When WSe2 (P63/mmc) at ambient pressure is measured, the band gap is 1.22 eV (indirect). 2H-WSe2 in P63/mmc (at 0.5 GPa) was studied in r2SCAN+D3(BJ), where its computed energy gap equals 1.07 eV.
orthorhombic MgScTiCSn in Pmmm, orthorhombic (under uniaxial strain of +0.75% in the [010] direction) was studied in HSE06, where its computed energy gap equals 0.00 eV.
Within HSE06, CsRbLi2S2 in P4mm is found to have a computed energy gap of 3.67 eV.
Within r2SCAN50, tetragonal Cu2ZnHfS4 in I-42m, tetragonal is found to have a computed energy gap of 5.23 eV.
tetragonal BaYSe2F in P4/mmm, tetragonal was studied in HISS, where its computed energy gap equals 2.75 eV.
tetragonal PdNiSn4 in P4/mmm, tetragonal (in the PdAuSn4 lattice) was studied in HSE06, where its computed energy gap equals 0.00 eV.
As measured, SiO2 (quartz, P3121) has a band gap of 9.0 eV (approximate). β-cristobalite SiO2 in I-42d, tetragonal was studied in HSE06, where its computed energy gap equals 7.60 eV.
trigonal Sn2Cd4SeTe5 in P3m1, trigonal was studied in rev-vdW-DF2, where its computed energy gap equals 0.00 eV.
Within MS-PBEl, tetragonal AgCuIn in I4mm, tetragonal is found to have a computed energy gap of 0.00 eV.
monoclinic CdHg5Se2Te4 in Cm, monoclinic (under 1 GPa pressure) was studied in sX-LDA, where its computed energy gap equals 0.00 eV.
rhombohedral Al3GaS3Se3 in R3, rhombohedral was studied in HLE16, where its computed energy gap equals 1.29 eV.
Within r2SCAN, CuAu-ordered GaAlN2 ([100]–[001] shear strain: +1.12%) is found to have a computed energy gap of 3.35 eV.